First-principles data

r2SCAN+U gives MgMnWO₆ (P4₂nm) a formation energy of -2.29 eV atom⁻¹. r²SCAN predicts that Li₂S₅O₁₆ (C2/c) has a formation energy of -1.44 eV atom⁻¹. r2SCAN+rVV10 gives Rb₄ScPa₃Te₈ (R3̄m) a formation energy of -1.22 eV atom⁻¹. r²SCAN predicts that MgCuAuGa (F4̄3m) has a formation energy of -0.25 eV atom⁻¹. r2SCAN+rVV10 gives C₄H₂₂Cl₃NdO₁₀ (P1̄) a formation energy of -1.04 eV atom⁻¹. r²SCAN predicts that ErYO₂Se (P3m1) has a formation energy of -3.45 eV atom⁻¹. r²SCAN predicts that NbCoSi (Pnma) has a formation energy of -0.69 eV atom⁻¹. r²SCAN predicts that Dy₄MgRh (F4̄3m) has a formation energy of -0.44 eV atom⁻¹. r²SCAN predicts that CdReO4Cl (C2/m) has a formation energy of -1.63 eV atom⁻¹. r2SCAN+rVV10 gives La₈AsSe₃S₄ (R3̄m) a formation energy of -2.33 eV atom⁻¹. r2SCAN+rVV10 gives SrEuCl₄ (P4/mmm) a formation energy of -2.87 eV atom⁻¹. r²SCAN predicts that Eu₂B₅O₉Cl (Pnn2) has a formation energy of -2.83 eV atom⁻¹. r²SCAN predicts that Li₅ThP₃ (Cmcm) has a formation energy of -0.99 eV atom⁻¹. r²SCAN gives Sc₅Mg₂₄ (I4̄3m) a formation energy of -0.01 eV atom⁻¹. r²SCAN gives Ti₂Bi₃Sb (Fmm2) a formation energy of -0.22 eV atom⁻¹. r2SCAN+U predicts that Tb5Mn2O12 (C2/m) has a formation energy of -3.25 eV atom⁻¹. r2SCAN+U predicts that Bi2CoPd3O8 (P-1) has a formation energy of -1.05 eV atom⁻¹. r²SCAN predicts that CaZnSi₂N₄ (I4̄) has a formation energy of -1.12 eV atom⁻¹. r²SCAN predicts that Co₁₇Ni₁₂ (I4̄3m) has a formation energy of 0.08 eV atom⁻¹. r²SCAN gives HfPt₅As (P4/mmm) a formation energy of -0.77 eV atom⁻¹. r2SCAN+rVV10 predicts that RaHAt (P4/nmm) has a formation energy of -1.26 eV atom⁻¹. r2SCAN+rVV10 predicts that K₂CaCdBi₂ (Ibam) has a formation energy of -0.65 eV atom⁻¹. r²SCAN predicts that CaMgPdGe₂ (I4̄m2) has a formation energy of -0.64 eV atom⁻¹. r²SCAN predicts that FeCoSi2 (Cm) has a formation energy of -0.29 eV atom⁻¹.